non-crystalline In-Zn oxide of metal composition In:Zn = 5:1, In atom (bonded to 5 O; 3.33 Å from the defect) at interstitial H (charge +1; as a hydroxyl; nearest metals In at 2.5 Å, In at 2.6 Å, In at 2.7 Å, In at 2.8 Å and Zn at 2.9 Å) by HSE06 on r2SCAN geometries (remark: such values missed their lab check, which had only other elements; a learned potential made the glass) -> ¹¹⁵In nuclear quadrupole coupling constant (C_Q) 126 MHz
CO adsorbed on the Si-terminated NiSi2(111) surface precovered with 10.4 Si atoms/nm², slab cell with a surface area of 1.15 nm² by r2SCAN+rVV10//rev-vdW-DF2 (remark: the same calculation in rev-vdW-DF2 missed its lab check on clean surfaces; it binds differently on the clean surface) -> adsorption energy penalty vs. the clean surface (positive = weaker binding) 0.11 eV
amorphous HfO2 (6.7 F nm⁻²), ligand transfer F* + GaCl3 → Cl* + GaFCl2, which hands Cl to a top Hf atom (originally bonded to 5 F and 1 O), 1.19 nm² slab cell by ωB97M-V//r2SCAN+rVV10 (remark: not checked against measurements; one patch of a glass that a learned potential made; the surface is metastable, as it has a lower form) -> adsorption energy of the reactant in the initial state, negative when bound -1.59 eV, overall reaction energy, separated reactants to separated products 0.59 eV, E(adsorbed products) − E(separated reactants) -1.18 eV, desorption energy of the gaseous reaction product 1.77 eV
F-terminated Si(100)-(2×1) (one F per dimer atom), one impact of a neutral 35 eV Ar atom, incident normally, aim point 0.1 Å from the uppermost atom, F, path passing F 1.5 Å above the top at 0.11 Å and Si at the top at 0.60 Å, slab at 0 K by r2SCAN molecular dynamics (remark: one trajectory, not a mean) -> kinetic energy of all atoms neither sputtered nor reflected at the end of the run (536 fs) 6.43 eV, final ΔE_pot (t = 536 fs) 14.32 eV, final energy loss to the surrounding solid through damping after 536 fs 13.97 eV
gaseous PdO, name: palladium monoxide by binary-encounter-Bethe (BEB) theory on G0W0 levels//ωB97X-D3(BJ) (remark: not checked against measurements) -> kiz (Maxwellian, Te = 2 eV) 3.5e-16 m³/s, kiz (Maxwellian, Te = 3 eV) 2.5e-15 m³/s, kiz (Maxwellian, Te = 5 eV) 1.4e-14 m³/s, kiz (Maxwellian, Te = 10 eV) 6.5e-14 m³/s
bare Co(0001), C atom (bonded to H, 2 C and Co; one of 5 alike) of intact adsorbed CoCp(CO)2, coverage 1.19 per nm² by r2SCAN ΔSCF on r2SCAN+rVV10 geometries (remark: not checked against measurements) -> core-level C 1s binding-energy shift (relative to C bonded to H, 2 C and Co in gaseous CoCp(CO)2, after adding the adsorbate-free surface's work function) -1.48 eV, initial-state part of the C 1s shift (relative to C bonded to H, 2 C and Co in gaseous CoCp(CO)2, after adding the adsorbate-free surface's work function) 0.85 eV, final-state (screening) part of the C 1s shift (relative to C bonded to H, 2 C and Co in gaseous CoCp(CO)2, after adding the adsorbate-free surface's work function) -2.33 eV
Ta2N (space group P-3m1), randomly placed O atoms on N sites, 6.1 per 100 lattice sites, or 18% of the N sites, atoms at rest, averaged over directions by r2SCAN + Kubo-Greenwood on PBEsol geometries -> ρ0 20.8 μΩ-cm, residual electrical resistivity normalized by defect concentration 3.4 μΩ cm per % of sites
amorphous 2:3:1 indium-gallium-zinc oxide, O atom (bonded to 1 In and 2 Ga at 1.82 to 2.27 Å), pristine, quenched model 6 by r2SCAN with semicore states (remark: such values missed their lab check; a learned potential made the glass) -> nuclear quadrupole coupling constant C_Q of ¹⁷O -4.26 MHz